Simulation summary

Mn7AuN2 in P4/mmm by DFT (r2SCAN) => Mn 3d orbital occupancy per atom 5.5, barycentre of the filled part of the Mn 3d band referenced to the Fermi energy -3.31 eV, Au 5d orbital occupancy per atom 9.6, barycentre of the filled part of the Au 5d band referenced to the Fermi energy -5.29 eV, N 2p orbital occupancy per atom 4.4, barycentre of the filled part of the N 2p band referenced to the Fermi energy -6.22 eV
CaMnCoP2 in I-4m2, no. 119 by DFT (r2SCAN) => Mn 3d orbital occupancy per atom 5.8, barycentre of the filled part of the Mn 3d band referenced to the Fermi energy -3.24 eV, Co 3d orbital occupancy per atom 7.9, barycentre of the filled part of the Co 3d band referenced to the Fermi energy -2.47 eV, P 3p orbital occupancy per atom 4.1, barycentre of the filled part of the P 3p band referenced to the Fermi energy -4.37 eV
Ca2RuP4 in Pbca, no. 61 by DFT (r2SCAN) => Ru 4d orbital occupancy per atom 7.4, ruthenium 4d band centre (filled states only, valence band top at zero) -2.24 eV, P 3p orbital occupancy per atom 3.9, phosphorus 3p band centre (filled states only, valence band top at zero) -3.25 eV
LaMgNiGe2 in P4/nmm, no. 129 by DFT (r2SCAN) => La 5d orbital occupancy per atom 2.3, barycentre of the filled part of the La 5d band referenced to the Fermi energy -2.69 eV, La 4f orbital occupancy per atom 0.2, barycentre of the filled part of the La 4f band referenced to the Fermi energy -1.68 eV, Ni 3d orbital occupancy per atom 8.9, barycentre of the filled part of the Ni 3d band referenced to the Fermi energy -2.07 eV
CuAgSn in F-43m, no. 216 by DFT (r2SCAN) => Sn 5p orbital occupancy per atom 3.0, barycentre of the filled part of the Sn 5p band referenced to the Fermi energy -2.99 eV
Fe2Rh4InAl in P4/mmm by DFT (r2SCAN) => Fe 3d orbital occupancy per atom 6.4, barycentre of the filled part of the Fe 3d band referenced to the Fermi energy -4.08 eV, Rh 4d orbital occupancy per atom 8.4, barycentre of the filled part of the Rh 4d band referenced to the Fermi energy -3.05 eV, In 5s orbital occupancy per atom 1.2, barycentre of the filled part of the In 5s band referenced to the Fermi energy -6.97 eV
alpha-AlO(OH) by DFT (r2SCAN) => Al 3p orbital occupancy per atom 0.7, aluminum 3p band centre (filled states only, valence band top at zero) -3.84 eV, O 2p orbital occupancy per atom 5.1, oxygen 2p band centre (filled states only, valence band top at zero) -2.93 eV, H 1s orbital occupancy per atom 0.4, hydrogen 1s band centre (filled states only, valence band top at zero) -6.49 eV
Y2Co2GeSiC in Cm, no. 8 by DFT (r2SCAN) => Y 4d orbital occupancy per atom 2.2, Co 3d orbital occupancy per atom 7.8, barycentre of the filled part of the Co 3d band referenced to the Fermi energy -2.51 eV, Ge 4s orbital occupancy per atom 1.4, barycentre of the filled part of the Ge 4s band referenced to the Fermi energy -9.28 eV, Ge 4p orbital occupancy per atom 3.0